Calculated properties

Q: What does GGA-PBEsol give for MnGaSn (space group P4/nmm)?
A: The magnetization M is 0.7 Bohr magnetons per atom.

Task: estimate the PBE+U result for the 1T-Li2MnO2(0001) surface (slab thickness = 5.2 Å).
Answer: magnetization M 1.0 Bohr magnetons per atom

Q: What does r²SCAN give for the (001) surface of Co2CuAl (space group C2/c) (4.1 Å film)?
A: The magnetization M is 0.9 Bohr magnetons per atom.

Q: What does GGA-PBE give for FeGe2Mo (space group P21)?
A: The magnetization M is 0.5 Bohr magnetons per atom.

Q: What does GGA-PBE give for the CoCuNi(11-20) surface (space group P3m1) (slab thickness = 3.8 Å)?
A: The magnetization M is 0.9 Bohr magnetons per atom.

Q: What does DFT-LDA give for CoRh (space group P-6m2)?
A: The magnetization M is 1.0 Bohr magnetons per atom.

Q: What does vdW-DF2 give for the (110) surface of Heusler MnCo2Si (space group Fm-3m) (7.9 Å film)?
A: The magnetization M is 1.1 Bohr magnetons per atom.

Task: estimate the GGA-PBE result for HfS4V (space group C2/m).
Answer: magnetization M 0.2 Bohr magnetons per atom

Q: What does PW91 give for the (010) surface of Co4Pd (space group Immm) (7.1 Å film)?
A: The magnetization M is 1.5 Bohr magnetons per atom.

Q: What does GGA-PBEsol give for CoIn2Ni (space group P4/mmm)?
A: The magnetization M is 0.2 Bohr magnetons per atom.

Task: estimate the DFT-LDA result for body-centered cubic Ni.
Answer: magnetization M 0.3 Bohr magnetons per atom
When Ni (bcc, Im-3m) is measured, the saturation moment per atom is 0.52 μB (film, grown on GaAs(100), thickness up to 3.5 nm).

Q: What does MS2 give for Al2Co3Fe (space group P-3m1)?
A: The magnetization M is 0.8 Bohr magnetons per atom.

Task: estimate the r²SCAN result for a thin film exposing the (0001) face of Ce2O3 (around 12 angstroms thick, outermost oxygen swapped out for sulfur).
Answer: magnetization M 0.4 Bohr magnetons per atom

Q: What does GGA-PBE give for BaBi2Ni2O8 (space group R-3)?
A: The magnetization M is 0.1 Bohr magnetons per atom.

Task: estimate the DFT-LDA result for B2CoFe2Ni (space group Cm).
Answer: magnetization M 0.9 Bohr magnetons per atom

Q: What does r²SCAN give for KNiO2Rb (space group Cmcm)?
A: The magnetization M is 0.4 Bohr magnetons per atom.